DFT results

hexagonal lanthanum sesquioxide (#164), aluminum–aluminum complex (Al(La)–Al(La)), charge +1, spin 1/2, about C1 symmetry, nucleus: La with 7 O at 2.35 to 2.81 Å, 2.81 Å from the atom with the most spin, mean of 2 alike by DD-PBE0 on HSE06 geometries -> net spin on the atom (in its Voronoi cell) -0.005 electrons
monoclinic zirconium(IV) oxide, scandium–yttrium complex (Sc(Zr)–Y(Zr)), charge -1, spin 1/2, about C1 symmetry, nucleus: Y with 7 O at 2.16 to 2.36 Å, part of the defect, 2.36 Å from the atom with the most spin by PBEsol on HSE06 geometries (remark: this charge is never the stable one) -> net spin on the atom (in its Voronoi cell) -0.005 electrons
aluminium nitride, technetium dopant on an aluminum site (Tc(Al)), charge +1, spin 1/2, about Cs symmetry, nucleus: Tc with 4 N at 1.90 to 2.07 Å, part of the defect and with the most spin by PBEsol on HSE06 geometries -> net spin on the atom (in its Voronoi cell) 0.722 electrons
HfSiO4 (I41/amd), Al on Si's site next to N on O's site, charge +3, spin 1/2, about C1 symmetry, nucleus: Hf with 8 O at 2.00 to 2.41 Å, 3.29 Å from the atom with the most spin by PBEsol on HSE06 geometries -> net spin on the atom (in its Voronoi cell) 0.022 electrons
rutile tin(IV) oxide (#136), cobalt dopant on a tin site (Co(Sn)), charge -1, spin 2, about D2h symmetry, nucleus: Sn with 6 O at 2.03 to 2.09 Å, 3.68 Å from the atom with the most spin, mean of 4 alike by PBEsol on HSE06 geometries -> net spin on the atom (in its Voronoi cell) 0.003 electrons
elemental silicon, substitutional chlorine dopant (Cl(Si)), charge 0, spin 1/2, about C1 symmetry, nucleus: Si with 4 Si at 2.35 to 2.36 Å, 3.63 Å from the atom with the most spin by DD-PBE0 on HSE06 geometries (remark: may be spin-contaminated) -> net spin on the atom (in its Voronoi cell) 0.031 electrons
monoclinic hafnium(IV) oxide (#14), rhodium dopant on a hafnium site (Rh(Hf)), charge +1, spin 1, about C1 symmetry, nucleus: Rh with 6 O at 1.84 to 2.14 Å, part of the defect and with the most spin by PBEsol on HSE06 geometries -> net spin on the atom (in its Voronoi cell) 1.002 electrons
beta-trisilicon tetranitride (#176), technetium dopant on a silicon site (Tc(Si)), charge -2, spin 1/2, about C1 symmetry, nucleus: Si with 4 N at 1.64 to 1.77 Å, 3.03 Å from the atom with the most spin by PBEsol on HSE06 geometries -> net spin on the atom (in its Voronoi cell) 0.019 electrons
4H-carborundum, niobium dopant on a silicon site (Nb(Si)), 4H polytype, charge 0, spin 1/2, on the quasi-cubic site of Si, about C1 symmetry, nucleus: Nb with 4 C at 2.02 to 2.12 Å, part of the defect and with the most spin by r²SCAN on HSE06 geometries (remark: not fully relaxed) -> net spin on the atom (in its Voronoi cell) 0.666 electrons
zinc-blende SiGe (F-43m), interstitial Co, an ordered alloy, charge +1, spin 1, about Td symmetry, nucleus: Si with 4 Ge at 2.40 Å, 4.61 Å from the atom with the most spin, mean of 12 alike by DD-PBE0 on HSE06 geometries -> net spin on the atom (in its Voronoi cell) 0.010 electrons
germanium, substitutional mercury dopant (Hg(Ge)), at the measured lattice, charge -1, spin 1/2, about Cs symmetry, nucleus: Ge with 3 Ge at 2.42 to 2.43 Å and 1 Hg at 2.50 Å, 4.13 Å from the atom with the most spin by PBEsol on HSE06 geometries (remark: probably depends on the cell's size; sensitive to the k-mesh) -> net spin on the atom (in its Voronoi cell) 0.007 electrons
cubic Y2O3 (Ia-3), F on O's site next to a vacancy of O, charge 0, spin 1/2, about C1 symmetry, nucleus: F with 4 Y at 2.33 to 2.58 Å, part of the defect, 2.58 Å from the atom with the most spin by r²SCAN on HSE06 geometries -> net spin on the atom (in its Voronoi cell) 0.051 electrons
orthorhombic disilicon dinitride oxide (#36), cobalt dopant on a silicon site (Co(Si)), charge 0, spin 5/2, about C1 symmetry, nucleus: Si with 1 O at 1.62 Å and 3 N at 1.71 to 1.73 Å, 2.98 Å from the atom with the most spin by PBEsol on HSE06 geometries -> net spin on the atom (in its Voronoi cell) 0.023 electrons
gallium monophosphide, tantalum dopant on a gallium site (Ta(Ga)), charge 0, spin 1, about Td symmetry, nucleus: P with 3 Ga at 2.37 Å and 1 Ta at 2.42 Å, 2.42 Å from the atom with the most spin, mean of 4 alike by r²SCAN on HSE06 geometries -> net spin on the atom (in its Voronoi cell) 0.044 electrons
hafnium zirconate (#7), tungsten–yttrium complex (W(Hf)–Y(Zr)), polar orthorhombic phase, Hf and Zr in alternate (001) planes, charge -1, spin 1, about C1 symmetry, nucleus: Y with 8 O at 2.18 to 3.06 Å, part of the defect, 3.74 Å from the atom with the most spin by DD-PBE0 on HSE06 geometries -> net spin on the atom (in its Voronoi cell) 0.004 electrons
alpha-quartz SiO2 (P3221), Sn on Si's site next to interstitial Cu, charge 0, spin 1/2, about C1 symmetry, nucleus: Si with 4 O at 1.59 to 1.62 Å, 3.21 Å from the atom with the most spin by DD-PBE0 on HSE06 geometries (remark: this charge is never the stable one) -> net spin on the atom (in its Voronoi cell) 0.002 electrons
tetragonal strontium titanium trioxide, molybdenum dopant on a titanium site (Mo(Ti)), charge +1, spin 1/2, about C1 symmetry, nucleus: Ti with 6 O at 1.89 to 2.02 Å, 3.92 Å from the atom with the most spin by PBEsol on HSE06 geometries (remark: some of the distortion may be the host's own) -> net spin on the atom (in its Voronoi cell) 0.058 electrons
gallium monoarsenide, titanium in an interstitial position (Ti(i)), charge +1, spin 3/2, about Td symmetry, nucleus: Ga with 4 As at 2.39 to 2.53 Å and 1 Ti at 2.63 Å, 2.63 Å from the atom with the most spin, mean of 4 alike by HSE06 -> net spin on the atom (in its Voronoi cell) 0.052 electrons, net p spin on the atom (in its PAW sphere) 0.009 electrons, net d spin on the atom (in its PAW sphere) 0.027 electrons
indium monophosphide, germanium dopant on a phosphorus site (Ge(P)), charge 0, spin 1/2, about C1 symmetry, nucleus: P with 4 In at 2.55 to 2.57 Å, 4.25 Å from the atom with the most spin by r²SCAN on HSE06 geometries (remark: sensitive to the k-mesh) -> net spin on the atom (in its Voronoi cell) 0.043 electrons
rutile titanium(IV) oxide (#136), vanadium dopant on a titanium site, charge -1, spin 1, about D2h symmetry, nucleus: V with 6 O at 2.00 to 2.01 Å, part of the defect and with the most spin by PBEsol on HSE06 geometries -> net spin on the atom (in its Voronoi cell) 1.557 electrons